| Compound | System | Method | Remark | Result |
|---|---|---|---|---|
| In-Ga-Zn oxide (amorphous, 5:1:3 metal atomic ratio) | O atom (bonded to 2 In and 2 Zn at 1.91 to 2.23 Å) (the higher in coupling of 2 such), non-defective cell, melt-quench realization 5 | LAK on r2SCAN geometries | such values missed their lab check; a learned potential made the glass | ¹⁷O quadrupolar coupling constant C_Q 0.93 MHz |
| In-Ga-Zn oxide (amorphous, 1:3:6 metal atomic ratio) | O atom (bonded to 3 Ga at 1.85 to 1.88 Å), non-defective cell, melt-quench realization 8 | LAK on r2SCAN geometries | such values missed their lab check; a learned potential made the glass | ¹⁷O quadrupolar coupling constant C_Q 5.43 MHz |
| amorphous gallium-zinc oxide (5:1 Ga:Zn) | O atom (bonded to 3 Ga; 3.81 Å from the defect) at an O vacancy (charge +2; the missing O was bonded to 3 Ga; nearest metals Ga at 1.9 Å, Ga at 2.8 Å, Ga at 2.9 Å, Ga at 3.1 Å and Ga at 3.6 Å) | LAK on r2SCAN geometries | such values missed their lab check; a learned potential made the glass; includes a lasting rearrangement of the glass | ¹⁷O quadrupolar coupling constant C_Q 4.98 MHz |
| amorphous InGaZnO4 of low density (4.75 g/cm³) | O atom (bonded to 3 In and 1 Ga; 3.82 Å from the defect) at interstitial H (charge +1; as a hydroxyl; nearest metals Ga at 2.4 Å, Zn at 2.6 Å, In at 2.7 Å, Ga at 3.2 Å and Zn at 3.3 Å) | HSE06 on r2SCAN geometries | such values missed their lab check; a learned potential made the glass; includes a lasting rearrangement of the glass | ¹⁷O quadrupolar coupling constant C_Q -3.71 MHz |
| amorphous gallium-zinc oxide (1:2 Ga:Zn) | O atom (bonded to 1 Ga and 2 Zn at 1.82 to 1.96 Å) (the lower in coupling of 2 such), non-defective cell, melt-quench realization 5 | LAK on r2SCAN geometries | such values missed their lab check; a learned potential made the glass | ¹⁷O quadrupolar coupling constant C_Q 4.35 MHz |
| amorphous In-Ga oxide (In:Ga = 3:1) | O atom (bonded to 4 In; 3.55 Å from the defect) at interstitial H (charge -1; as H on metal; nearest metals Ga at 1.6 Å, In at 2.3 Å, In at 3.0 Å, Ga at 3.4 Å and In at 3.5 Å) | HSE06 on r2SCAN geometries | such values missed their lab check; a learned potential made the glass; usually not the lowest form at this charge; includes a lasting rearrangement of the glass | ¹⁷O quadrupolar coupling constant C_Q -1.76 MHz |
| amorphous gallium-zinc oxide (2:1 Ga:Zn) | O atom (bonded to 2 Ga and 1 Zn; to 2 Ga without the defect; 3.54 Å from the defect) at an O vacancy (charge +2; the missing O was bonded to 2 Ga and 1 Zn; nearest metals Ga at 1.9 Å, Ga at 2.2 Å, Zn at 2.5 Å, Ga at 3.4 Å and Ga at 3.5 Å) | r²SCAN | such values missed their lab check; a learned potential made the glass | ¹⁷O quadrupolar coupling constant C_Q 5.63 MHz; asymmetry parameter of the nuclear quadrupole interaction 0.41 |
| non-crystalline Ga2O3 | O atom (bonded to 3 Ga; 3.94 Å from the defect) at an O vacancy holding two H (charge +2; as one H on metal and a hydroxyl; the missing O was bonded to 3 Ga; nearest metals Ga at 1.8 Å, Ga at 1.9 Å, Ga at 2.3 Å, Ga at 3.0 Å and Ga at 3.7 Å) | r²SCAN | such values missed their lab check; a learned potential made the glass | ¹⁷O quadrupolar coupling constant C_Q 5.54 MHz; asymmetry parameter of the nuclear quadrupole interaction 0.23 |
| In-Ga-Zn oxide (amorphous, 3:2:1 metal atomic ratio) | O atom (bonded to 2 In and 1 Zn; 3.15 Å from the defect) at an O vacancy holding two H (charge 0; as two H on metals; the missing O was bonded to 1 In and 2 Ga; nearest metals Ga at 2.1 Å, In at 2.1 Å, Ga at 2.4 Å, Ga at 3.2 Å and In at 3.7 Å) | r²SCAN | such values missed their lab check; a learned potential made the glass | ¹⁷O quadrupolar coupling constant C_Q 5.03 MHz; asymmetry parameter of the nuclear quadrupole interaction 0.54 |
| amorphous indium-zinc oxide (1:3 In:Zn) | O atom (bonded to 1 In and 3 Zn; 2.96 Å from the defect) at an O vacancy holding one H (charge +1; as H on metal; the missing O was bonded to 4 Zn; nearest metals Zn at 1.9 Å, Zn at 2.0 Å, Zn at 2.1 Å, Zn at 2.7 Å and Zn at 3.4 Å) | HSE06 on r2SCAN geometries | such values missed their lab check; a learned potential made the glass | ¹⁷O quadrupolar coupling constant C_Q -1.94 MHz |
| In-Ga-Zn oxide (amorphous, 1:1:4 metal atomic ratio) | O atom (bonded to 1 In, 1 Ga and 1 Zn; 2.92 Å from the defect) at an O vacancy holding two H (charge 0; as two H on metals; the missing O was bonded to 1 In, 1 Ga and 2 Zn; nearest metals Ga at 1.8 Å, Zn at 2.1 Å, In at 2.4 Å, Zn at 2.6 Å and Ga at 3.3 Å) | LAK on r2SCAN geometries | such values missed their lab check; a learned potential made the glass | ¹⁷O quadrupolar coupling constant C_Q 4.68 MHz |
| amorphous gallium-zinc oxide (1:1 Ga:Zn) | O atom (bonded to 2 Ga and 2 Zn; 2.79 Å from the defect) at interstitial H (charge -1; as H on metal; nearest metals Zn at 1.6 Å, Zn at 1.7 Å, Ga at 2.8 Å, Ga at 3.3 Å and Zn at 3.4 Å) | r²SCAN | such values missed their lab check; a learned potential made the glass; usually not the lowest form at this charge; includes a lasting rearrangement of the glass | ¹⁷O quadrupolar coupling constant C_Q 1.90 MHz; asymmetry parameter of the nuclear quadrupole interaction 0.89 |
| In-Ga-Zn oxide (amorphous, 4:1:1 metal atomic ratio) | O atom (bonded to 2 In and 1 Zn; 2.99 Å from the defect) at an O vacancy (charge +2; the missing O was bonded to 2 In and 1 Ga; nearest metals In at 2.0 Å, Ga at 2.1 Å, In at 2.7 Å, Zn at 3.1 Å and Ga at 3.1 Å) | r²SCAN | such values missed their lab check; a learned potential made the glass | ¹⁷O quadrupolar coupling constant C_Q 4.00 MHz; asymmetry parameter of the nuclear quadrupole interaction 0.24 |
| In-Ga-Zn oxide (amorphous, 2:3:1 metal atomic ratio) | O atom (bonded to 3 Ga; 3.62 Å from the defect) at interstitial H (charge -1; as H on metal; nearest metals In at 1.9 Å, In at 2.0 Å, Ga at 3.0 Å, Ga at 3.2 Å and In at 3.4 Å) | r²SCAN | such values missed their lab check; a learned potential made the glass; the structure isn't a minimum in HSE06; usually not the lowest form at this charge | ¹⁷O quadrupolar coupling constant C_Q 5.82 MHz; asymmetry parameter of the nuclear quadrupole interaction 0.25 |
| In-Ga-Zn oxide (amorphous, 5:1:6 metal atomic ratio) | O atom (bonded to 1 In and 3 Zn; 3.56 Å from the defect) at interstitial H (charge -1; as a hydroxyl; nearest metals Zn at 2.3 Å, Zn at 2.4 Å, Zn at 2.5 Å, In at 2.9 Å and Zn at 2.9 Å) | r²SCAN | such values missed their lab check; a learned potential made the glass; it may ionize in a larger cell; metals trap two of the electrons, and in HSE06 such forms are almost never as stable as charge +1; includes a lasting rearrangement of the glass | ¹⁷O quadrupolar coupling constant C_Q -1.74 MHz; asymmetry parameter of the nuclear quadrupole interaction 0.81 |
| amorphous indium-gallium oxide (1:2 In:Ga) | O atom (bonded to 2 In and 1 Ga; 2.82 Å from the defect) at an O vacancy (charge 0; the missing O was bonded to 1 In and 3 Ga; nearest metals Ga at 1.6 Å, Ga at 1.7 Å, Ga at 2.3 Å, In at 2.7 Å and Ga at 3.2 Å) | LAK on r2SCAN geometries | such values missed their lab check; a learned potential made the glass | ¹⁷O quadrupolar coupling constant C_Q 4.80 MHz |
| amorphous indium-zinc oxide (5:1 In:Zn) | O atom (bonded to 4 In; 2.97 Å from the defect) at an O vacancy holding one H (charge +1; as H on metal; the missing O was bonded to 3 In; nearest metals In at 1.9 Å, In at 2.0 Å, In at 2.1 Å, In at 3.6 Å and In at 3.7 Å) | HSE06 on r2SCAN geometries | such values missed their lab check; a learned potential made the glass | ¹⁷O quadrupolar coupling constant C_Q 2.59 MHz |
| amorphous In-Ga-Zn oxide (In:Ga:Zn = 1:4:1) | O atom (bonded to 2 Ga and 1 Zn; 2.85 Å from the defect) at an O vacancy with one H 3.1 Å away (charge -1; as H on metal; the missing O was bonded to 3 Ga; the metals nearest to the vacant site are Ga at 1.6 Å, Ga at 2.3 Å, Ga at 2.6 Å, Ga at 3.0 Å and Zn at 3.2 Å) | LAK on r2SCAN geometries | such values missed their lab check; a learned potential made the glass; it may ionize in a larger cell; metals trap two of the electrons, and in HSE06 such forms are almost never as stable as charge +1; includes a lasting rearrangement of the glass | ¹⁷O quadrupolar coupling constant C_Q 5.51 MHz |
| In-Ga-Zn oxide (amorphous, 10:1:1 metal atomic ratio) | O atom (bonded to 3 In; 2.76 Å from the defect) at interstitial H (charge +1; as a hydroxyl; nearest metals In at 2.7 Å, In at 2.7 Å, In at 2.7 Å, In at 3.2 Å and In at 3.2 Å) | r²SCAN | such values missed their lab check; a learned potential made the glass; the structure isn't a minimum in HSE06 | ¹⁷O quadrupolar coupling constant C_Q 4.53 MHz; asymmetry parameter of the nuclear quadrupole interaction 0.67 |
| In-Ga-Zn oxide (amorphous, 1:2:1 metal atomic ratio) | O atom (bonded to 1 In and 2 Ga; 2.91 Å from the defect) at an O vacancy (charge 0; the missing O was bonded to 1 In and 3 Ga; nearest metals Ga at 1.4 Å, In at 2.0 Å, Ga at 2.3 Å, Ga at 2.6 Å and Ga at 3.5 Å) | r²SCAN | such values missed their lab check; a learned potential made the glass | ¹⁷O quadrupolar coupling constant C_Q 4.37 MHz; asymmetry parameter of the nuclear quadrupole interaction 0.52 |
| amorphous indium-zinc oxide (1:2 In:Zn) | O atom (bonded to 2 In and 2 Zn; 3.99 Å from the defect) at interstitial H (charge +1; as a hydroxyl; nearest metals Zn at 2.5 Å, Zn at 2.5 Å, Zn at 2.7 Å, Zn at 2.7 Å and In at 2.8 Å) | HSE06 on r2SCAN geometries | such values missed their lab check; a learned potential made the glass | ¹⁷O quadrupolar coupling constant C_Q 2.62 MHz |
| In-Ga-Zn oxide (amorphous, 1:1:2 metal atomic ratio) | O atom (bonded to 2 In and 2 Zn at 1.96 to 2.54 Å), non-defective cell, melt-quench realization 7 | r2SCAN with semicore states | such values missed their lab check; a learned potential made the glass | ¹⁷O quadrupolar coupling constant C_Q 1.97 MHz |
| amorphous indium-gallium oxide (1:1 In:Ga) | O atom (bonded to 4 In; to 3 In without the defect; 3.82 Å from the defect) at interstitial H (charge +1; as a hydroxyl; nearest metals Ga at 2.3 Å, Ga at 2.5 Å, In at 2.7 Å, In at 2.8 Å and Ga at 3.3 Å) | LAK on r2SCAN geometries | such values missed their lab check; a learned potential made the glass; includes a lasting rearrangement of the glass; the sign means little, as η is near 1 | ¹⁷O quadrupolar coupling constant C_Q 2.35 MHz |
| In-Ga-Zn oxide (amorphous, 3:1:1 metal atomic ratio) | O atom (bonded to 1 In and 2 Ga at 1.88 to 2.17 Å), non-defective cell, melt-quench realization 5 | r2SCAN with semicore states | such values missed their lab check; a learned potential made the glass | ¹⁷O quadrupolar coupling constant C_Q 5.40 MHz |